Q: What does HSE give for Fe on Hf's site in monoclinic HfO2 in P21/c (net spin 5 μB at charge -1 and 4 μB at charge -2) (remark: such values missed their lab check)?
A: The emission linewidth at 0 K for electron capture by the -1 charge state is 0.55 eV.

Task: estimate the r²SCAN result for a N antisite on the Si site (NSi) in β-silicon nitride (overall spin moment 1 μB when the defect charge is 0, 0 μB when it is -1, metastable arrangement when it is -1) (remark: such values missed their lab check).
Answer: emission linewidth at 0 K for electron capture by the 0 charge state 0.51 eV and luminescence band width at 0 K for capture of a hole by the defect with charge -1 0.53 eV

Task: estimate the HISS result for Au on Ga's site in zinc-blende GaP in F-43m (net spin 2 μB at charge 0 and 1 μB at charge -1) (remark: the spin is unsure; such values missed their lab check).
Answer: emission linewidth at 0 K for electron capture by the 0 charge state 0.13 eV and luminescence band width at 0 K for capture of a hole by the defect with charge -1 0.14 eV

Q: What does HSE give for the In–vacancy complex (InGa–VN) in wurtzite gallium nitride (M_tot = 1 μ_B at q = +2, M_tot = 0 μ_B at q = +1) (remark: such values missed their lab check)?
A: The emission linewidth at 0 K for electron capture by the +2 charge state is 0.40 eV.

Task: estimate the DD-r2SCAN result for the Cr interstitial (Cr_i) in silicon-I (M_tot = 5 μ_B at q = +1, M_tot = 4 μ_B at q = 0) (remark: such values missed their lab check).
Answer: luminescence band width at 0 K for capture of a hole by the defect with charge 0 0.07 eV

Task: estimate the r²SCAN result for P on C's site next to a vacancy of Si in 4H-SiC in P63mc (on the hexagonal site of C and the quasi-cubic site of Si, net spin 1 μB at charge -2 and 0 μB at charge -3, in a metastable form at charge -3) (remark: the same atoms are lower as another defect; such values missed their lab check).
Answer: luminescence band width at 0 K for capture of a hole by the defect with charge -3 0.32 eV

Task: estimate the DD-r2SCAN result for an Os substitutional on Al (OsAl) in corundum (alumina) (M_tot = 3 μ_B at q = +2, M_tot = 2 μ_B at q = +1) (remark: such values missed their lab check).
Answer: emission linewidth at 0 K for electron capture by the +2 charge state 0.74 eV and luminescence band width at 0 K for capture of a hole by the defect with charge +1 0.74 eV

Q: What does HISS give for a Se substitutional on O (SeO) in IGZO in No. 10 (ordered cation arrangement, at the O site with 1 Ga and 3 In nearest neighbours, mean distance 2.15 Å, net magnetization 1 μB in charge state +1 and 0 μB in charge state 0, metastable structure in charge state +1) (remark: one charge is never the lowest (negative U); such values missed their lab check)?
A: The emission linewidth at 0 K for electron capture by the +1 charge state is 0.49 eV.